DFT results

| crystal | case | theory | remark | Arrhenius activation energy of the reaction from the adsorbed state (250 °C) [eV] | log10 of the prefactor of the reaction from the adsorbed state in s⁻¹ (250 °C) | log10 of the rate constant of the reaction from the adsorbed state in s⁻¹ (250 °C) | log10 of the reverse rate constant in s⁻¹ (250 °C) | log10 of the reaction probability per collision (250 °C) |
|---|---|---|---|---|---|---|---|---|
| a-SiO2 with a surface OH coverage of 4.1 per nm² | reaction O-H* + HfCl4 → O-HfCl3* + HCl at a full inhibitor layer of benzotriazole (bound by benzotriazole + OH* → C6H4N3* + H2O; 2.1 per nm²), less one molecule per cell,, 1.45 nm² cell, gas at 10 Pa | transition-state theory on r²SCAN+rVV10 | not checked against measurements; one patch of a glass that a learned potential made; the reference layer relaxed to a lower form; the slab has a lower form; with estimated vibrations | 1.20 | 13.1 | 1.5 | 11.6 | -1.7 |